Compound	System	Functional	Remark	Barrier height from the molecule's lowest-energy configuration adjacent to the bond [eV]
low-density amorphous SiO2 network	reaction Si-O + NH3 → Si-NH2 + H-O of one molecule with one Si-O bond, attack at the Si of one SiO4 unit, 1.61 Å bond taken as typical, leaving O shared by 2 Si with a bridging angle of 146°	rev-vdW-DF2 on r²SCAN+rVV10 geometries	barely checked against measurements; the glass is a bond-switching model; probably about 0.2 eV too low, to judge by coupled cluster on molecules; the starting state may be no true minimum	1.97